Simulation summary

We ran r2SCAN+SOC on electrons in Ca4Bi6O13 (space group Amm2) and found that its S at carrier concentration 1e+18 cm⁻³ and T = 900 K is -641 μV/K, its S at carrier concentration 1e+19 cm⁻³ and T = 900 K is -442 μV/K, its S at carrier concentration 1e+20 cm⁻³ and T = 900 K is -244 μV/K and its S at carrier concentration 1e+21 cm⁻³ and T = 900 K is -58 μV/K.
We ran r2SCAN+SOC on electrons in PrRh3C (space group Pm-3m) (remark: The undoped crystal's own electrons and holes change the coefficient by 10 μV/K or more up to 10²¹ per cm³ at 300 K, up to 10²¹ at 600 K and up to 10²¹ at 900 K, and the second set's often at heavier doping and lower temperature too. Those values hang on the overlap, and on giving electrons and holes the same relaxation time. r2SCAN can close a real gap. In the DFT code and without spin-orbit coupling, HSE06 gives these bands no gap) and found that its S at carrier concentration 1e+18 cm⁻³ and T = 900 K is -13 μV/K, its S at carrier concentration 1e+19 cm⁻³ and T = 900 K is -13 μV/K, its S at carrier concentration 1e+20 cm⁻³ and T = 900 K is -14 μV/K and its S at carrier concentration 1e+21 cm⁻³ and T = 900 K is -19 μV/K.
We ran r2SCAN+SOC on p-type carriers in P$_{2}$S$_{7}$ (space group P2$_{1}$/c) and found that its S at carrier concentration 1e+18 cm⁻³ and T = 900 K is 735 μV/K, its S at carrier concentration 1e+19 cm⁻³ and T = 900 K is 537 μV/K, its S at carrier concentration 1e+20 cm⁻³ and T = 900 K is 339 μV/K and its S at carrier concentration 1e+21 cm⁻³ and T = 900 K is 152 μV/K.
We ran r2SCAN+SOC on electrons in Ca4In2N (space group I41/amd) (remark: The undoped crystal's own electrons and holes change the coefficient by 10 μV/K or more up to 10²¹ per cm³ at 300 K, up to 10²¹ at 600 K and up to 10²¹ at 900 K, and the second set's often at heavier doping and lower temperature too. Those values, of which some even have their sign reversed, hang on the overlap, and on giving electrons and holes the same relaxation time. r2SCAN can close a real gap. HSE06 gives these bands no gap) and found that its S at carrier concentration 1e+18 cm⁻³ and T = 900 K is 30 μV/K, its S at carrier concentration 1e+19 cm⁻³ and T = 900 K is 30 μV/K, its S at carrier concentration 1e+20 cm⁻³ and T = 900 K is 31 μV/K and its S at carrier concentration 1e+21 cm⁻³ and T = 900 K is 31 μV/K.